Simulation summary

r2SCAN meta-GGA run on NaCoPt2O6 (P63/mcm, No. 193) finished: volume = 13.3 Å³ per atom